Formula, Space group, Theory, Result
Ni4RhAl5 intermetallic, P4/mmm, r²SCAN, 3d orbital population per Ni atom (occupied states) 9.0; occupied Ni 3d band center relative to the Fermi level -2.41 eV; 4d orbital population per Rh atom (occupied states) 8.5; occupied Rh 4d band center relative to the Fermi level -3.44 eV; 3p orbital population per Al atom (occupied states) 2.3; occupied Al 3p band center relative to the Fermi level -4.60 eV
Ca3SiN3F, C2/c, r²SCAN, hull distance 0.0 meV per atom; E_coh per atom 5.18 eV/atom; crystal density 3.18 g/cm^3
LaCoIn2, Cmcm, r²SCAN, 5d-projected local density of states at the Fermi level per eV per lanthanum atom 0.37; 4f-projected local density of states at the Fermi level per eV per lanthanum atom 0.040; 3d-projected local density of states at the Fermi level per eV per cobalt atom 0.44; 5s-projected local density of states at the Fermi level per eV per indium atom 0.050; 5p-projected local density of states at the Fermi level per eV per indium atom 0.19
La10In3Sn3 intermetallic, P-62m, r²SCAN, net magnetic moment μ 0.3 μB/atom
Ca2FeSbO6, P21/m, HSE, calculated minimum direct band gap 3.67 eV; calculated electronic band gap Eg with SOC included 3.66 eV
BaCu2(TeO3)2Cl2, P21, r2SCAN+U, electric field gradient Vzz at Ba -11.1 ×10²¹ V/m²; EFG asymmetry parameter η at the Ba site 0.79; Ba NQCC (absolute value) 63.1 MHz; max. NQR freq. (Ba) 34.7 MHz
MgB2S4O16, C2/c, r²SCAN, electric field gradient Vzz at Mg -0.80 ×10²¹ V/m²; EFG asymmetry parameter η at the Mg site 0.47; Mg NQCC (absolute value) 3.84 MHz; max. NQR freq. (Mg) 1.11 MHz; electric field gradient Vzz at B 0.37 ×10²¹ V/m²; EFG asymmetry parameter η at the B site 0.45
Ca2PtPuO6, C2/m, r2SCAN shifted to the HSE06 gap, RI at 589 nm (almost normal to the bc plane) 2.42; RI at 589 nm (6° from the c axis) 2.89; b-axis refractive index at 589 nm 3.42